Calculated properties

* Nb2V3Ta9 (P1): r²SCAN+SOC (remark: doubtful: it includes the strain energy of another functional's geometry) energy of mixing ΔE_mix (reference states: Ta6Nb and V6Nb, both in space group R-3) 25.97 meV atom⁻¹